Simulation summary

wurtzite BN, (10-10) surface plane, 6.6 Å thick film
functional: PW91
ionization energy: 5.80 eV